HSE06 gives the (1 0 0) facet of Ga₄CuRh₃ in I4/mmm (4.0 Å film) a work function of 4.6 eV.
HSEsol gives the (110) surface of MnCoGa in I4mm (4.2 Å film) (remark: doubtful) a work function of 4.8 eV.